First-principles data

Formula  Symmetry  System  Functional  Remark  Substitution energy [eV]
Cr7V6  R-3m, rhombohedral  substitutional Mo on the vanadium site (Mo_V) (15-fold site), 1 in every 24 substituted  optB88-vdW  doubtful: it includes the strain energy of another functional's geometry  -0.08
In3AlP3As  R3m  Se substituting for As (next to 4 In), 1 in 6  LDA  doubtful: it includes the strain energy of another functional's geometry  0.19
Ca2LaO6Ru  R-3, rhombohedral  substitutional Re on the Ru site (Re_Ru), 1 in every 4 substituted  r2SCAN  doubtful: two programs disagree under PBEsol  -1.47
GeHgI6K2  R3, rhombohedral  substitutional Cl on the I site (Cl_I) (next to 1 Ge), 1 in every 24 substituted  HSE06  -  -0.71
CdGe2MgP4  I-4, tetragonal  substitutional Zn on the Cd site (Zn_Cd), 1 in every 5 substituted  r2SCAN  -  -0.29
Ca4InSb  P4/mmm  P substituting for Sb, 1 in 4  r²SCAN-L  -  0.25
A15 GeMo3  -  substitutional Y on the Mo site (Y_Mo), 1 in every 24 substituted  r2SCAN  -  1.09
Au4Ga3Sb3  P3m1, trigonal  substitutional Zn on the Au site (Zn_Au) (site 3 of 4), 1 in every 12 substituted  PBEsol  -  0.62
Mo2Co2Ni3Si8  R3m  Ge substituting for Si (site 6 of 8), 1 in 24  r²SCAN+SOC  doubtful: it includes the strain energy of another functional's geometry  0.32
2Ha-Se2Ta  -  substitutional N on the Se site (N_Se), 1 in every 16 substituted  OFR2  doubtful: it includes the strain energy of another functional's geometry  0.48
Sn5BiSe6  C2/m  In substituting for Sn (site 3 of 3), 1 in 20  PET-OMat-S (machine-learned potential)  -  -0.46
InGaP2  P1  Ru substituting for Ga (site 1 of 2), 1 in 8  SevenNet-0+D3(BJ) (machine-learned potential)  -  0.43
stannite Cu2HgSiTe4  I-42m, tetragonal  substitutional Bi on the Te site (Bi_Te), 1 in every 16 substituted  GAM  doubtful: it includes the strain energy of another functional's geometry  1.11
Pb7S8Sn  P4/mmm, tetragonal  substitutional As on the S site (As_S) (site 3 of 4), 1 in every 16 substituted  HSE06  doubtful  1.80
N4TaW3  Pmm2, orthorhombic  substitutional Sn on the W site (Sn_W) (site 2 of 3), 1 in every 12 substituted  MACE-MPA-0 (machine-learned potential)  -  3.81
Hf5Te4  I4/m, tetragonal  substitutional Na on the Hf site (Na_Hf) (12-fold site), 1 in every 15 substituted  r²SCAN+SOC  doubtful: it includes the strain energy of another functional's geometry  1.44
InN2Zr3  P63/mmc, hexagonal  substitutional B on the N site (B_N), 1 in every 12 substituted  PBEsol  -  2.24
NaCl-type InTe  -  substitutional Pt on the In site (Pt_In), 1 in every 16 substituted  r²SCAN+SOC  doubtful: it includes the strain energy of another functional's geometry  0.69
δ-Al3Pd2  -  substitutional Be on the Pd site (Be_Pd), 1 in every 18 substituted  LDA  doubtful: it includes the strain energy of another functional's geometry  2.23
Ba2Bi5Ga  I4mm, tetragonal  substitutional Sb on the Bi site (Sb_Bi) (12-fold site), 1 in every 20 substituted  PBEsol  doubtful  -0.12
stannite Cu2CdSnSe4  I-42m  C substituting for Se, 1 in 16  SevenNet-l3i5 (machine-learned potential)  -  3.77
Ba3Fe2SnO9  P4/mmm  Al substituting for Fe, 1 in 4  r2SCAN  -  -2.91
Hg2Mg3Se5  I-4m2, tetragonal  substitutional Sb on the Se site (Sb_Se) (next to 4 Hg), 1 in every 25 substituted  PBEsol  -  1.42
AsCa4NTe  Cmcm, orthorhombic  substitutional P on the As site (P_As), 1 in every 4 substituted  r2SCAN  -  0.30
BeCd2MgTe4  P1, triclinic  substitutional As on the Te site (As_Te) (site 1 of 4), 1 in every 16 substituted  WC  doubtful: it includes the strain energy of another functional's geometry  1.45
Mn2Sb2Sr  P-3m1, trigonal  substitutional Si on the Sb site (Si_Sb), 1 in every 12 substituted  r²SCAN+rVV10  doubtful: it includes the strain energy of another functional's geometry  1.29
BSn3Zr5  P63/mcm, hexagonal  substitutional In on the Sn site (In_Sn), 1 in every 12 substituted  r²SCAN+SOC  doubtful: it includes the strain energy of another functional's geometry  0.69
Cd2MgO5Zn2  Cm, monoclinic  substitutional Fe on the Zn site (Fe_Zn) (site 2 of 2), 1 in every 6 substituted  HSE06  -  0.12
Pd3S  Cmcm, orthorhombic  substitutional Cd on the Pd site (Cd_Pd) (10-fold site), 1 in every 24 substituted  TM  doubtful: it includes the strain energy of another functional's geometry  0.28
2H-AgAlO2  -  substitutional Se on the O site (Se_O), 1 in every 16 substituted  SCAN  doubtful: it includes the strain energy of another functional's geometry  5.63
Ba2BiLuO6  C2/m, monoclinic  substitutional Si on the Bi site (Si_Bi), 1 in every 4 substituted  r2SCAN  -  -2.88
GeSnSr  P3m1, trigonal  substitutional Bi on the Sn site (Bi_Sn), 1 in every 9 substituted  GAM  doubtful  0.33